First-principles data

Formula & Symmetry & Theory & Remark & ΔH$_{mix}$ relative to PtOSe (P3m1) and PtOS (P3m1) [meV per atom] \\
\hline
trigonal Pt$_4$O$_4$Se$_3$S & P3m1, trigonal & vdW-DF-cx & - & 0.731 \\
Pt2O2SeS & Pm & vdW-DF-cx & - & 1.282 \\
trigonal Pt$_4$O$_4$SeS$_3$ & P3m1, trigonal & LDA & doubtful: it includes the strain energy of another functional's geometry & 0.078 \\